Computed values

When MnP4O11 (P21/c) is calculated with r2SCAN+U, the mean Bader basin volume (Mn) is 10.1 Å³, the mean Bader basin volume (P) is 3.0 Å³ and the mean Bader basin volume (O) is 16.9 Å³. We ran r2SCAN+U on Ca2NiPtO6 (P21/c) and found that its elastic constant (C46) is 3.1 GPa. When TlNpH2Br8 (P-1) is calculated with r2SCAN+rVV10 shifted to the HSE06 gap, the calculated onset above band gap is 0.06 eV, the onset of direct absorption at 10 per μm is 2.34 eV, the direct absorption at 589 nm is 9.8 per μm and the efficiency of an ideal solar cell 0.5 μm thick by direct absorption is 25.2 %. When MgCoSn4 (I4/mcm) is calculated with r²SCAN, the plasma frequency is 4.48 eV, the rms Fermi velocity is 7.47 ×10⁵ m/s, the resistivity times mean free path is 20.4 ×10⁻¹⁶ Ω m², the lowest plasma frequency is 3.79 eV, the highest plasma frequency is 5.61 eV and the resistivity times mean free path along best axis is 14.2 ×10⁻¹⁶ Ω m².